1. gaseous CoHBr: PBE0-D3(BJ) distance from the central Co to the ligand H atom 1.560 Å, distance from the central Co to the ligand Br atom 2.280 Å, intrinsic atomic orbital charge on the central Co 1.11 e, central-atom Co charge from Bader charge analysis 1.00 e
2. gaseous CoH(CO)4: PBE0-D3(BJ) distance from the central Co to the ligand H atom 1.468 Å, distance from the central Co to the ligand C atom 1.773 Å, intrinsic atomic orbital charge on the central Co 0.62 e, central-atom Co charge from Bader charge analysis 0.55 e
3. Co(CH₂CHCH₂)(CO)₃ + SiH₂Cl₂ → CoH(CO)₃ + SiHCl₂CH₂CHCH₂ (gas-phase ligand exchange): ωB97X-D3(BJ) d(Co–H) of the new bond in the first product 1.50 Å, MBO of the newly formed Co–H bond in product 1 0.70, partial atomic charge (Hirshfeld) on Co in product 1 -0.07 e, d(Si–C) of the new bond in the second product 1.86 Å, Mayer bond index for the Si-C bond formed in the second product 1.08, Hirshfeld (stockholder) charge on the second product's Si atom 0.36 e
4. gaseous CoHF2, name: difluorohydridocobalt: ωB97X-D3(BJ) Co–H separation 1.448 Å, centre-to-ligand Co–F distance 1.715 Å, F–Co–F angle 170 deg, smallest F–Co–H bond angle 92 deg, widest F–Co–H angle 98 deg